Computed values

According to HSE06 hybrid DFT, Mn1 Ni1 Pd6 S8 (P2/m) (+1% uniaxial deformation along [100]) has a maximum spin magnetic moment on a single atom of 4.318 Bohr magnetons.
According to r2SCAN meta-GGA, Ag1 Bi2 Hg1 Sr2 (P3m1) (-0.75% equibiaxial strain in (0001)) has a strain along the (0001) plane normal of 0.731 %.
According to rev-vdW-DF2, Mn1 Ni1 S1 Se1 (Pmm2) (-1% uniaxial deformation along [010]) has a mean atomic volume of 17.1 Å³/atom.
At the v2-sregTM level, U2Ni3Al (P63/mmc) shows a theoretical energy gap of 0.00 eV.